First-principles data

a 5-layer stack of WS2 in AbA BcB CaC AbA CaC stacking (stacking sequence read from the bottom up, capital letters denote anions) was studied in r²SCAN+rVV10, where its lattice constant (fixed at the monolayer value) equals 3.173 Å, its electrostatic potential difference (vacuum above minus vacuum below) equals -110.2 mV and its 2D electric polarization along the upward surface normal equals -0.976 pC/m.
Within transition-state theory on ωB97M-V//r²SCAN+rVV10, the reaction O-H* + RuCp2 → O-Ru(C5H5)* + CpH (RuCp2 = bis(cyclopentadienyl)ruthenium) on amorphous Al2O3 film surface with an areal OH density of 7.2/nm² (supercell area 1.11 nm², p_gas = 10 Pa) (remark: r2SCAN+rVV10 missed its lab check on sticking probabilities; one patch of a glass that a learned potential made; the slab has a lower form) is found to have a log10 of the net rate per site in s⁻¹ at 150 °C, for this reaction in the absence of competing ones of -18.0, a log10 of the net rate per site in s⁻¹ at 250 °C, for this reaction in the absence of competing ones of -14.6, a log10 of the net rate per site in s⁻¹ at 350 °C, for this reaction in the absence of competing ones of -12.4 and a log10 of the net rate per site in s⁻¹ at 450 °C, for this reaction in the absence of competing ones of -10.7.
interstitial N inside the layer in free-standing monolayer 2H-MoTe2 was studied in HSE06 hybrid DFT (remark: the same atoms are lower as another defect; such values missed their lab check), where its (1+/0) thermodynamic transition level above the valence band edge equals 0.29 eV, its (1+/0) thermodynamic transition level below the conduction band edge equals 1.28 eV and its (+1/0) charge transition level relative to the vacuum level equals -4.92 eV.
Within HSE06 ΔSCF, an O atom (bonded to 2 Si at 1.68 Å with an angle of 145°; 3.7 Å from the defect's centre; 2.7 Å into the amorphous Si4O5N2 from the interface) at interstitial H (charge +1; 4.9 Å into the amorphous Si4O5N2 from the interface) in a stack of Si4O5N2/Si(001) stack (remark: atoms' shifts narrowly missed their lab check; one small model of the interface) is found to have an O 1s core-level shift with respect to the mean binding energy in the interior of a-Si4O5N2 without the defect of 0.65 eV.
Within r²SCAN ΔSCF, the metal atom (of those within 4 Å) whose 1s level changes most at interstitial H (charge +1) in amorphous InGaZnO4 of low density (5.24 g/cm³) (remark: not checked against measurements; a learned potential made the glass; without the cell's charged background, about 0.2 eV higher per unit of positive charge; some sites include a lasting rearrangement of the glass) is found to have an average In 3d binding energy shift for 6 sites occupied by In, with respect to the In average in the defect-free film of 0.22 eV, a lowest In 3d binding energy shift among 6 In sites with respect to the In average in the defect-free film of -0.11 eV, a ΔBE(In 3d) relative to the In mean in the defect-free film (max of 6 In sites) of 0.65 eV, an average Zn 2p binding energy shift for 14 sites occupied by Zn, with respect to the Zn average in the defect-free film of 0.37 eV, a lowest Zn 2p binding energy shift among 14 Zn sites with respect to the Zn average in the defect-free film of -0.06 eV and a ΔBE(Zn 2p) relative to the Zn mean in the defect-free film (max of 14 Zn sites) of 1.02 eV.
A periodically ordered alloy containing 1 Ga_C per 16 C lattice sites in C (#227) (F-43m C15Ga cell, zero net charge, (111)[11-2] shear deformation with all other strains free to relax) was studied in RPBE, where its shear stress based on instantaneous area at a shear strain γ of 21% equals 47.5 GPa, its shear stress based on instantaneous area at a shear strain γ of 21.9% equals 47.6 GPa, its shear stress based on instantaneous area at a shear strain γ of 22.4% equals 47.6 GPa, its shear stress based on instantaneous area at a shear strain γ of 22.8% equals 47.4 GPa and its shear stress based on instantaneous area at a shear strain γ of 23.2% equals 46.3 GPa.
In-site Cr (Cr_In) in bixbyite In2O3 (#206) (charge 0, spin 3/2, on the In site with 6 O at a mean 2.18 Å, about S6 symmetry, nucleus: In with 6 O at 2.13 to 2.24 Å, 3.81 Å from the atom with the most spin, mean of 6 alike) was studied in PBEsol on HSE06 geometries, where its Voronoi atomic spin population ρ equals 0.001 electrons.
Within LAK on r²SCAN geometries, an O atom (bonded to 1 In and 3 Zn; 3.50 Å from the defect) at an O vacancy (charge 0; the missing O was bonded to 1 In and 3 Zn; nearest metals In at 1.5 Å, Zn at 1.8 Å, Zn at 1.9 Å, Zn at 2.6 Å and Zn at 3.0 Å) in amorphous In-Ga-Zn-O (In:Ga:Zn = 5:1:6) (remark: such values missed their lab check; a learned potential made the glass) is found to have a ¹⁷O quadrupole coupling constant (C_Q) of -3.23 MHz.
Within PBEsol on r²SCAN geometries, an added La atom in a-SiN:H (H content 20 at.%) (ensemble mean over amorphous models, lowest-energy site in each) (remark: not checked against measurements; the glass is a bond-switching model; the guest binds to a flaw of the glass in some cells; this method may prefer other sites) is found to have a (3+/1+) thermodynamic transition level above the valence band edge of 0.61 eV.
Within r2SCAN meta-GGA, a F–N defect pair (F_C–N_C) in 4H-SiC (#186) (4H host, C1-symmetric defect of net charge 0) is found to have a shortest F–Si bond length at the defect of 1.639 Å, an interatomic distance d_N–Si from the defect N, averaged over 3 adjacent Si atoms of 1.771 Å and a total spin magnetic moment of 0 μB.
Within rev-vdW-DF2, CH3CH2CH2CH2 adspecies on the Al termination of RuAl(100) is found to have a net charge of the adsorbed species by Bader analysis of -0.83 e, a ΔΦ upon adsorption (1 adsorbate per 1.07 nm²) of 0.14 eV and a harmonic ν_max of the adsorbate of 3002 cm-1.
a freestanding Hf0.5Zr0.5O2 membrane with (010) faces and 6 cation layers, derived from the polar oIII polymorph (Pca2_1) (polar direction c, Hf/Zr/Hf/Zr plane sequence, each surface loses 1 O and gains as many NH per 27 Å² cell) was studied in PBEsol on r²SCAN+rVV10 geometries (remark: not checked against measurements; sensitive to the arrangement of H), where its unsigned vacuum potential jump ΔV_vac between opposite faces equals 0.03 eV.
P42/nmc tetragonal Hf0.5Zr0.5O2 containing 12.5% lutetium and 12.5% tantalum on the metal sites (0 GPa, Hf12Zr12Lu4Ta4O64 quasirandom supercell, single configuration) was studied in DFT-LDA (remark: not checked against measurements), where its direction-averaged optical permittivity equals 5.37.
Within spin-polarized r²SCAN+rVV10 on geometries relaxed without spin, the short-circuited TiN(111)/wz-Al0.67Sc0.33N(0001)/TiN(111) heterostructure with each electrode terminated by its Ti plane (8 cation planes thick, ordered alloy with zigzag chains of the rarer cation, rock-salt TiN strained to fit the film, single domain, with 1/3 N added for each outermost cation at its top interface, at the bottom electrode) (remark: the same calculation in r2SCAN+rVV10 missed its lab check; the electrode is strained by up to 5.6%; an interface reacted; carriers spilled into the film in r2SCAN+rVV10, so barriers and fields reflect a pinned band edge, not the interface; includes any change in the interface's bonding) is found to have a change in electron Schottky barrier height on polarization reversal (P away from minus toward the electrode) of -1.14 eV.
the decomposition of surface-bound CH3C(CH2)(CH3)N to surface-bound CH3C(CH2)CH3 and nitrogen adatom on Mo(111) was studied in rev-vdW-DF2 (remark: not checked against measurements), where its reaction energy with each species adsorbed separately equals -0.60 eV.
the gas-phase dissociative ionization e⁻ + BF(OH) → BF⁺ + OH + 2 e⁻ was studied in PBE0-D3(BJ)//ωB97X-D3(BJ) (remark: not checked against measurements), where its minimum energy thermochemically required for the reaction at 0 K equals 15.09 eV.
The reaction HfCp2Cl2 → C10H9Cl2Hf* + H* (by C-H scission; HfCp2Cl2 = dichlorobis(cyclopentadienyl)hafnium) on bare Pt(111) (1.07 nm² cell, gas at 10 Pa) was studied in transition-state theory on optB88-vdW//r²SCAN+rVV10 (remark: r2SCAN+rVV10 missed its lab check on sticking probabilities; a lower path may exist; a lower, reacted state exists; its electronic state is in doubt; with estimated vibrations), where its kB T² d ln k/dT for the reaction from the adsorbed state at 250 °C equals 0.47 eV, its lg(k/s⁻¹) for the reaction starting from the adsorbed state, 250 °C equals 7.8, its log10 of the backward rate constant (s⁻¹) at 250 °C equals 6.4 and its log10 of the reaction probability per surface collision at 250 °C equals 0.0.
gaseous ZnEt (name: ethylzinc) was studied in ωB97M-V without VV10//ωB97X-D3(BJ) (remark: not checked against measurements), where its mean static electronic polarisability equals 10.4 Å^3.
Within PBEsol + Boltzmann transport with a constant relaxation time, Li2AgSn (Fm-3m) (r2SCAN structure) (remark: the same calculation in r2SCAN missed its lab check on Hall coefficients for a constant mean free path; the lattice has imaginary phonons at 295 K in one or more functionals) is found to have a low-field Hall coefficient R0 at T = 295 K of 0.207 ×10⁻¹⁰ m³/C.
the appearance of Cl⁺ from gaseous CCl2I2 under electron impact (co-products: CClI2 + 2 e⁻) was studied in CCSD(T)//ωB97X-D3(BJ), where its minimum energy thermochemically required for the reaction at 0 K equals 15.71 eV.
nitrogen substituting for oxygen in amorphous indium gallium oxide with In:Ga = 1:5 (at an O site with original Ga–O bond lengths of 1.80, 1.85 and 1.95 Å) was studied in HISS (remark: a learned potential made the glass; not checked against measurements, and a related check on crystals missed; a single hole may be bound too weakly; one site in one model), where its (1+/0) thermodynamic transition level below the conduction band edge equals 2.60 eV, its (0/1-) thermodynamic transition level below the conduction band edge equals 1.12 eV, its (1+/0) thermodynamic transition level above the valence band edge equals 1.62 eV and its (0/1-) thermodynamic transition level above the valence band edge equals 3.10 eV.
Within transition-state theory on rev-vdW-DF2//r²SCAN+rVV10, the reaction O-H* + Hf(NMe2)4 → O-Hf(NMe2)3* + HNMe2 (Hf(NMe2)4 = tetrakis(dimethylamido)hafnium) at a full inhibitor layer of dichlorodimethylsilane (bound by SiMe2Cl2 + H* → SiC2H6Cl* + HCl; 2.8 per nm²) on amorphous SiO2 film surface with an areal OH density of 4.1/nm² (supercell area 1.45 nm², p_gas = 10 Pa) (remark: not checked against measurements; from a constrained structure, not a true saddle; one patch of a glass that a learned potential made; the slab has a lower form; with estimated vibrations) is found to have a log10 of the net rate per site in s⁻¹ at 150 °C, for this reaction in the absence of competing ones of -2.6, a log10 of the net rate per site in s⁻¹ at 250 °C, for this reaction in the absence of competing ones of -3.1 and a log10 of the net rate per site in s⁻¹ at 350 °C, for this reaction in the absence of competing ones of -3.4.
the gas-phase dissociative ionization e⁻ + AlMe2(NEtMe) → AlMe(NEtMe) + CH3⁺ + 2 e⁻ was studied in B2GP-PLYP-D3(BJ)//ωB97X-D3(BJ) (remark: not checked against measurements), where its minimum energy thermochemically required for the reaction at 0 K equals 13.27 eV.
wurtzite AlN co-doped with Zn (16.7% of cation sites) and Hf (16.7% of cation sites) ((0001) film, biaxial strain ε = -3%, one quasi-random cation arrangement in an Al32Zn8Hf8N48 cell) was studied in r2SCAN meta-GGA (remark: not checked against measurements), where its open-circuit LA velocity along c, vL^D equals 8.01 km/s.